At the r2SCAN on r2SCAN+rVV10 geometries level, reacted Ta(NtBu)(NMe2)3 (turned into C10H29N4Ta (with H2 from the slab, on O)) on α-cristobalite SiO2(101) with 4.9 single silanols per nm² (coverage 0.61 per nm²) (remark: other products may be lower) shows a shift of the vacuum level by the adsorbate (relative to the adsorbate-free surface) of -1.14 eV.